We ran r²SCAN on Ba2BiTaO6 (R-3) (no spin) and found that its volume is 16 Å³/atom.
When Al2CS (R-3m) is calculated with HSE, the calculated least direct gap is 4.03 eV.
When a (1 0 3̄)-oriented surface of Pb₇Bi₄Se₁₃ (C2/m, #12) is calculated with r2SCAN+rVV10, the surface energy is 0.5 J/m2.
We ran a photovoltaic cell's simulation (drift-diffusion, with HSE06's gap and AMSET on r2SCAN's bands) on ZnBe₂Te₃ (Cc, #9) and found that its cell efficiency under the lamp is 0.182 %, its fill factor under the lamp is 75 %, its short-circuit current per watt under the lamp is 2 mA/W and its open-circuit voltage under the lamp is 1.20 V.